First-principles data

Cs3Ag2I (P4/mmm); SCAN; computed band-gap energy: 0.7 eV
NbMoSiC3 (P3m1), P3m1 order with 14% unlike pairs; TM; computed band-gap energy: 0.0 eV
hexagonal CoB (cobalt monoboride) (P-6m2); HSE06; computed band-gap energy: 0.0 eV; vs experimental value: CoB (Pnma): band gap = 0 eV (a metal, no gap)
Cu2CdHfSe4 (P1); revM06; computed band-gap energy: 2.3 eV
HfCoSi (Pnma); HSE06; computed band-gap energy: 0.0 eV
triclinic C9H5N (P-1); HSE06+D3(BJ); computed band-gap energy: 3.9 eV
cubic Mn2CoSn (F-43m), at 20 GPa; PBEsol+SOC (remark: doubtful); computed band-gap energy: 0.0 eV
rhombohedral MgTiBr6 (R-3); HSE06; computed band-gap energy: 2.3 eV
triclinic C4H6N4O3Se2 (P-1), -2.4% biaxial strain in the (100) plane; HSE06+D3(BJ); computed band-gap energy: 4.3 eV
trigonal ZnS (zinc sulphide) (P3m1); HISS; computed band-gap energy: 3.9 eV; vs experimental value: ZnS (sphalerite, F-43m): band gap = 3.6 eV (at Γ)
tetragonal Ta2Re (I4/mmm); HSE12; computed band-gap energy: 0.0 eV
orthorhombic Ga4AlSb2As3 (Imm2); AK13; computed band-gap energy: 1.0 eV